{"compound": "PtVSe₄", "space_group": "Cm, no. 8", "method": "r2SCAN+rVV10", "bulk modulus [GPa]": 41}